According to r2SCAN ΔSCF on r2SCAN+rVV10 geometries, a surface Ru atom (bonded to 6 Al and 4 Ru, and to O of the adsorbate; level with the adsorbate-free surface's top heavy atom) beside intact adsorbed MoOCl4 on bare RuAl(110) surface (θ = 1.00 nm⁻²) (remark: its lab check passed, but had no case like this; at best metastable, as a reacted form is lower) has a core-level Ru 3d5/2 binding-energy shift (relative to the substrate's own line) of -0.14 eV, an initial-state part of the Ru 3d5/2 shift (relative to the substrate's own line) of 0.00 eV and a final-state (screening) part of the Ru 3d5/2 shift (relative to the substrate's own line) of -0.14 eV.